First-principles data

We ran HSE06 ΔSCF on r2SCAN+rVV10 geometries on an N atom (in C6H4N3; bonded to C and N, and to Hf of the surface) of reacted benzotriazole (split into C6H4N3 (on Hf) and H (on O)) on clean m-HfO2(-111) (surface coverage 0.76 nm⁻²) (remark: not checked against measurements; other products may be lower) and found that its core-level N 1s binding-energy shift (relative to N bonded to N and C in gaseous benzotriazole) is -0.82 eV.

When an N atom (bonded to 1 Al at 1.89 Å and 3 Ga at 1.95 to 1.96 Å; 3.2 Å from the defect's centre; 1.0 Å into the Al0.25Ga0.75N from the interface at the Ga face (0001) of GaN) at an N vacancy (charge 0; spin moment 1 μB; 1.6 Å into the GaN from the interface at the Ga face (0001) of GaN) in a stack of Al0.25Ga0.75N grown pseudomorphically on GaN(0001) is calculated with PBEsol ΔSCF on HSE06 geometries (remark: atoms' shifts narrowly missed their lab check; one small model of the interface; the alloy is an ordered stand-in; the mean of any spin-split line), the N 1s CLS vs. the same atom with the defect absent is -0.19 eV.

We ran r2SCAN ΔSCF on the Li_Ga-V_N associate in GaN (gallium mononitride) (charge +1, atom: N with 3 Ga at 1.88 to 1.90 Å and 1 Li at 1.93 Å, 1.9 Å from the defect) (remark: such values missed their lab check) and found that its N 1s core-level shift relative to the perfect crystal is -0.71 eV, its N 1s initial-state CLS vs. defect-free bulk is -0.78 eV and its final-state relaxation contribution to the N 1s BE shift from the perfect-lattice value is 0.07 eV.

We ran PBEsol ΔSCF on r2SCAN geometries on the Hf_Si-P_Si associate in beta-trisilicon tetranitride (charge -3, atom: N with 2 Si at 1.72 to 1.77 Å, 1 P at 1.83 Å and 1 Hf at 2.37 Å, 1.8 Å from the defect) (remark: such values missed their lab check) and found that its N 1s binding energy shift with respect to the corresponding site in the pristine bulk is -1.02 eV and its N 1s core-level shift with respect to the site-averaged pristine bulk value is -0.92 eV.

When an N atom (in C8H24N4Ta; bonded to 2 C and Ta, and to Si of the surface) of reacted Ta(NMe2)5 (split into C6H18N3Ta (on Si) and 2 × C2H6N (on Si)) on bare Si(100) in the p(2×2) buckled-dimer reconstruction (surface coverage 0.85 nm⁻²) is calculated with PBEsol ΔSCF on r2SCAN+rVV10 geometries (remark: not checked against measurements; other products may be lower), the core-level N 1s binding-energy shift relative to N bonded to 2 C and Ta in gaseous Ta(NMe2)5, a mean over 5 such atoms is 1.08 eV.

When an N atom (bonded to 2 C and Sn, and to Si of the surface; one of 2 alike) of intact adsorbed Sn(NMe2)4 on dried a-SiO2 with strained, exposed Si atoms and 1.4 free OH groups per nm² (surface coverage 0.69 nm⁻²) is calculated with HSE06 ΔSCF on r2SCAN+rVV10 geometries (remark: not checked against measurements; one small patch, and a learned potential made the glass; the surface is metastable, as it has a lower form), the nitrogen 1s binding energy minus that of nitrogen bonded to 2 carbon atoms and one tin atom in gaseous Sn(NMe2)4 is 1.73 eV.